amorphous Ga2O3, Ga atom (bonded to 5 O; 3.99 Å from the defect) at an O vacancy (charge 0; the missing O was bonded to 3 Ga; nearest metals Ga at 1.4 Å, Ga at 1.5 Å, Ga at 2.3 Å, Ga at 3.3 Å and Ga at 3.3 Å); LAK on r²SCAN geometries (remark: such values missed their lab check; a learned potential made the glass); C_Q(⁷¹Ga): -13.7 MHz
amorphous Ga-Zn mixed oxide with a molar Ga-to-Zn ratio of 2:1, Ga atom (bonded to 5 O; 3.61 Å from the defect) at interstitial H (charge -1; as H on metal; nearest metals Ga at 1.7 Å, Ga at 1.8 Å, Zn at 2.7 Å, Zn at 3.0 Å and Ga at 3.1 Å); HSE06 on r²SCAN geometries (remark: such values missed their lab check; a learned potential made the glass; usually not the lowest form at this charge); C_Q(⁷¹Ga): 26.0 MHz
amorphous Ga-Zn mixed oxide with a molar Ga-to-Zn ratio of 1:1, Ga atom (bonded to 4 O; 3.72 Å from the defect) at an O vacancy (charge +2; the missing O was bonded to 2 Ga and 1 Zn; nearest metals Ga at 2.0 Å, Ga at 2.4 Å, Zn at 2.7 Å, Ga at 3.5 Å and Ga at 3.7 Å); HSE06 on r²SCAN geometries (remark: such values missed their lab check; a learned potential made the glass); C_Q(⁷¹Ga): 13.9 MHz
amorphous Ga-Zn oxide (Ga:Zn = 1:5), Ga atom (bonded to 4 O at 1.79 to 1.88 Å) (the higher in coupling of 2 such), defect-free, quenched sample 5; r²SCAN with semicore states (remark: such values missed their lab check; a learned potential made the glass); C_Q(⁷¹Ga): 17.5 MHz
amorphous In-Ga mixed oxide with a molar In-to-Ga ratio of 1:1, Ga atom (bonded to 4 O at 1.79 to 1.86 Å), defect-free, quenched sample 7; r²SCAN with semicore states (remark: such values missed their lab check; a learned potential made the glass); C_Q(⁷¹Ga): 20.6 MHz
amorphous multicomponent oxide with In, Ga and Zn cations in a mole ratio of 1:4:1, Ga atom (bonded to 4 O; 3.40 Å from the defect) at interstitial H (charge -1; as H on metal; nearest metals Ga at 1.7 Å, Ga at 1.8 Å, Ga at 2.6 Å, Zn at 2.7 Å and In at 3.1 Å); r2SCAN (remark: such values missed their lab check; a learned potential made the glass; usually not the lowest form at this charge; the sign means little, as η is near 1); C_Q(⁷¹Ga): -4.4 MHz; electric field gradient asymmetry parameter: 0.96
amorphous multicomponent oxide with In, Ga and Zn cations in a mole ratio of 3:2:1, Ga atom (bonded to 4 O; 3.68 Å from the defect) at an O vacancy holding one H (charge +1; as H on metal; the missing O was bonded to 1 In, 1 Ga and 2 Zn; nearest metals In at 2.0 Å, Zn at 2.1 Å, Zn at 2.3 Å, Ga at 2.5 Å and In at 3.6 Å); r2SCAN (remark: such values missed their lab check; a learned potential made the glass; includes a lasting rearrangement of the glass); C_Q(⁷¹Ga): 4.3 MHz; electric field gradient asymmetry parameter: 0.23
amorphous Ga-Zn mixed oxide with a molar Ga-to-Zn ratio of 5:1, Ga atom (bonded to 4 O; 2.92 Å from the defect) at an O vacancy holding two H (charge 0; as two H on metals; the missing O was bonded to 3 Ga; nearest metals Ga at 1.7 Å, Ga at 1.9 Å, Ga at 2.0 Å, Ga at 3.2 Å and Zn at 3.2 Å); r2SCAN (remark: such values missed their lab check; a learned potential made the glass; includes a lasting rearrangement of the glass); C_Q(⁷¹Ga): 26.7 MHz; electric field gradient asymmetry parameter: 0.47
amorphous multicomponent oxide with In, Ga and Zn cations in a mole ratio of 3:1:1, Ga atom (bonded to 4 O; 3.24 Å from the defect) at interstitial H (charge -1; as a hydroxyl; nearest metals Ga at 2.5 Å, In at 2.6 Å, In at 2.7 Å, Zn at 2.8 Å and In at 2.8 Å); r2SCAN (remark: such values missed their lab check; a learned potential made the glass; it may ionize in a larger cell; metals trap two of the electrons, and in HSE06 such forms are almost never as stable as charge +1); C_Q(⁷¹Ga): -17.2 MHz; electric field gradient asymmetry parameter: 0.66
amorphous In-Ga oxide (In:Ga = 1:5), Ga atom (bonded to 4 O; 3.67 Å from the defect) at an O vacancy holding two H (charge 0; as two H on metals; the missing O was bonded to 3 Ga; nearest metals Ga at 1.9 Å, Ga at 1.9 Å, Ga at 2.1 Å, Ga at 3.1 Å and Ga at 3.6 Å); r2SCAN (remark: such values missed their lab check; a learned potential made the glass); C_Q(⁷¹Ga): 11.3 MHz; electric field gradient asymmetry parameter: 0.05
amorphous multicomponent oxide with In, Ga and Zn cations in a mole ratio of 2:1:3, Ga atom (with a share of the trapped electrons; neighbours O at 1.87, 1.90 and 1.93 Å; nearest metal Zn at 2.69 Å; 1.65 Å from the defect) at an O vacancy (charge 0; the missing O was bonded to 1 In, 1 Ga and 1 Zn; nearest metals Ga at 1.7 Å, Zn at 1.7 Å, In at 2.2 Å, In at 3.0 Å and Zn at 3.3 Å); HSE06 on r²SCAN geometries (remark: such values missed their lab check; a learned potential made the glass); C_Q(⁷¹Ga): -16.8 MHz; electric field gradient asymmetry parameter: 0.86
amorphous In-Ga mixed oxide with a molar In-to-Ga ratio of 1:2, Ga atom (with a share of the trapped electrons; neighbours O at 1.84, 1.90 and 1.93 Å; nearest metal Ga at 2.62 Å; 1.62 Å from the defect) at an O vacancy with one H 2.3 Å away (charge -1; as H on metal; the missing O was bonded to 1 In and 3 Ga; the metals nearest to the vacant site are Ga at 1.6 Å, Ga at 1.7 Å, Ga at 2.3 Å, In at 2.7 Å and Ga at 3.3 Å); HSE06 on r²SCAN geometries (remark: such values missed their lab check; a learned potential made the glass; metals trap two of the electrons, and in HSE06 such forms are almost never as stable as charge +1); C_Q(⁷¹Ga): -13.1 MHz; electric field gradient asymmetry parameter: 0.81
amorphous multicomponent oxide with In, Ga and Zn cations in a mole ratio of 1:1:2, Ga atom (bonded to 4 O at 1.80 to 1.88 Å), defect-free, quenched sample 8; r²SCAN with semicore states (remark: such values missed their lab check; a learned potential made the glass); C_Q(⁷¹Ga): -12.8 MHz
reduced-density amorphous InGaZnO<sub>4</sub> (ρ = 5.53 g cm⁻³), Ga atom (bonded to 4 O; 2.45 Å from the defect) at two interstitial H from a split H2 (charge 0; as one H on metal and a hydroxyl; the metals nearest to either H are Zn at 1.7 Å, Zn at 1.7 Å, Zn at 2.3 Å, Ga at 2.4 Å and Ga at 2.6 Å); r2SCAN (remark: such values missed their lab check; a learned potential made the glass); C_Q(⁷¹Ga): -11.0 MHz; electric field gradient asymmetry parameter: 0.88
amorphous In-Ga mixed oxide with a molar In-to-Ga ratio of 3:1, Ga atom (neighbours O at 1.83, 1.87 and 1.96 Å; H at 1.53 Å; nearest metal In at 3.04 Å; 1.53 Å from the defect) at an O vacancy holding two H (charge 0; as two H on metals; the missing O was bonded to 2 In and 2 Ga; nearest metals Ga at 1.8 Å, In at 2.3 Å, Ga at 2.5 Å, In at 2.6 Å and Ga at 3.5 Å); r2SCAN (remark: such values missed their lab check; a learned potential made the glass; the sign means little, as η is near 1); C_Q(⁷¹Ga): 25.2 MHz; electric field gradient asymmetry parameter: 0.97
amorphous multicomponent oxide with In, Ga and Zn cations in a mole ratio of 2:3:1, Ga atom (bonded to 4 O; 3.24 Å from the defect) at interstitial H (charge +1; as a hydroxyl; nearest metals Ga at 2.4 Å, Ga at 2.5 Å, Ga at 3.2 Å, Ga at 3.2 Å and In at 3.5 Å); HSE06 on r²SCAN geometries (remark: such values missed their lab check; a learned potential made the glass; includes a lasting rearrangement of the glass); C_Q(⁷¹Ga): 22.7 MHz
amorphous In-Ga-Zn oxide (In:Ga:Zn = 1:3:6), Ga atom (bonded to 4 O; 3.96 Å from the defect) at an O vacancy with one H 2.4 Å away (charge -1; as H on metal; the missing O was bonded to 2 In, 1 Ga and 1 Zn; the metals nearest to the vacant site are In at 1.7 Å, Ga at 1.9 Å, Zn at 2.3 Å, In at 2.6 Å and Zn at 3.4 Å); HSE06 on r²SCAN geometries (remark: such values missed their lab check; a learned potential made the glass; it may ionize in a larger cell; metals trap two of the electrons, and in HSE06 such forms are almost never as stable as charge +1); C_Q(⁷¹Ga): -26.7 MHz
amorphous multicomponent oxide with In, Ga and Zn cations in a mole ratio of 1:2:1, Ga atom (neighbours O at 1.90, 1.92, 1.99 and 2.01 Å; H at 1.63 Å; nearest metal Ga at 2.84 Å; 1.63 Å from the defect) at interstitial H (charge -1; as H on metal; nearest metals Ga at 1.6 Å, Ga at 1.8 Å, Ga at 2.8 Å, In at 3.0 Å and Ga at 3.2 Å); r2SCAN (remark: such values missed their lab check; a learned potential made the glass; usually not the lowest form at this charge); C_Q(⁷¹Ga): 14.0 MHz; electric field gradient asymmetry parameter: 0.19
amorphous Ga-Zn mixed oxide with a molar Ga-to-Zn ratio of 1:2, Ga atom (bonded to 4 O; 2.95 Å from the defect) at an O vacancy (charge +2; the missing O was bonded to 1 Ga and 3 Zn; nearest metals Zn at 2.3 Å, Zn at 2.4 Å, Zn at 2.7 Å, Ga at 3.0 Å and Ga at 3.5 Å); HSE06 on r²SCAN geometries (remark: such values missed their lab check; a learned potential made the glass); C_Q(⁷¹Ga): 40.7 MHz
amorphous In-Ga mixed oxide with a molar In-to-Ga ratio of 2:1, Ga atom (bonded to 6 O; 3.72 Å from the defect) at an O vacancy holding one H (charge +1; as H on metal; the missing O was bonded to 2 In and 2 Ga; nearest metals In at 1.9 Å, Ga at 2.0 Å, In at 2.1 Å, Ga at 2.9 Å and Ga at 3.6 Å); r2SCAN (remark: such values missed their lab check; a learned potential made the glass; includes a lasting rearrangement of the glass); C_Q(⁷¹Ga): 23.6 MHz; electric field gradient asymmetry parameter: 0.61
amorphous multicomponent oxide with In, Ga and Zn cations in a mole ratio of 1:1:4, Ga atom (bonded to 4 O; 3.94 Å from the defect) at interstitial H (charge -1; as a hydroxyl; nearest metals Zn at 2.3 Å, Zn at 2.5 Å, Zn at 2.5 Å, Zn at 2.6 Å and Zn at 2.9 Å); HSE06 on r²SCAN geometries (remark: such values missed their lab check; a learned potential made the glass; metals trap two of the electrons, and in HSE06 such forms are almost never as stable as charge +1; includes a lasting rearrangement of the glass); C_Q(⁷¹Ga): 20.4 MHz